Simulation summary

Compound & Space group & Functional & Lowest optical phonon at the zone centre (negative if imaginary) [cm⁻¹] \\
\hline
BaPdAgZn & R3m & MACE-MPA-0 (machine-learned potential) & 47.12 \\
Ti3Ir2NiGa3 & P-62m & DFT-PBEsol & 102.2 \\
AuBr$_6$Cs$_2$Mn & I4/mmm, No. 139 & DFT-PBEsol & 17.96 \\
IrSrZn$_2$ & R$\bar{3}$m, No. 166 & SevenNet-0 (machine-learned potential) & 49.73 \\
Ga$_3$NbTi$_4$ & I4/mmm, No. 139 & DFT-PBEsol & 124.2 \\
Co$_5$Pd & P4/mmm, No. 123 & SevenNet-l3i5 (machine-learned potential) & 92.08 \\
CaGa$_4$Ni & Pmma, No. 51 & DFT-PBEsol & 61.32 \\
Ir$_5$Ti & Cmmm, No. 65 & DFT-PBEsol & 113.7 \\
Co$_2$NiPd$_3$ & P3m1, No. 156 & PET-OMat-S (machine-learned potential) & 48.99 \\
RhRuSnZn & F$\bar{4}$3m, No. 216 & PET-OMAD-S (machine-learned potential) & 177.3 \\
La3Y2 & R-3m & PET-OMAD-S (machine-learned potential) & -38.80 \\
Co$_3$Rh & P4/mmm, No. 123 & N12 & 151.8 \\